We ran GAM on TiRu2Ni (space group I-4m2) and found that its calculated band gap is 0.00 eV.
When C5H10N2Te2 (space group C2/c) (pressure: 6 GPa) is calculated with r²SCANh, the calculated band gap is 1.71 eV.
When CdHgZnS3 (space group P3m1) is calculated with WC, the calculated band gap is 0.44 eV.
When Hf2Ni3Si4 (space group P-3m1) is calculated with HSE06, the calculated band gap is 0.00 eV.
In experiments on unstrained TiRh (phase not stated), the band gap is 0 eV (a metal, no gap). We ran mBEEF on tetragonal TiRh (sheared by +4.5% between the [100] and [001] axes) and found that its calculated band gap is 0.00 eV.
We ran HSE06 on RuFe3Zn4 (space group P4/mmm) (remark: doubtful: the cell isn't fully relaxed) and found that its calculated band gap is 0.00 eV.
When Cd2Hg4S3Se3 (space group P3m1) ((0001) biaxial strain, ε = +3.6%) is calculated with SCAN (remark: doubtful: the gap is so narrow that the bands may be crossed or inverted), the calculated band gap is 0.04 eV.
When Sc3IrO6 (space group R-3) ((0001) biaxial strain, ε = +0.5%) is calculated with PBEsol, the calculated band gap is 2.02 eV.
We ran HISS on CdCrF6 (space group R-3) and found that its calculated band gap is 4.62 eV.
When ordered Mg0.5Hg0.5PbAs2 (space group I-4) ((001) biaxial strain, ε = -0.5%) is calculated with HSE06, the calculated band gap is 0.00 eV.
We ran MS-PBEl on ordered Sn0.25Ge0.75S0.5Te0.25Se0.25 (space group Cm) (pressure: 1.5 GPa) and found that its calculated band gap is 0.00 eV.
When ordered Sn0.25Ge0.75Se0.5Te0.5 (space group R3m) (ε_[1-100] = -1.5%, uniaxial) is calculated with rev-vdW-DF2, the calculated band gap is 0.27 eV.